First-principles data

Q: What does r2SCAN+rVV10 with HSE06 band edges give for Pmc21 AlInN2(010) [wurtzite (10-10)] on R-3m MgB9N(0001)?
A: The VBO (AlInN2 relative to MgB9N) is -1.38 eV and the CBO (AlInN2 relative to MgB9N) is -1.22 eV.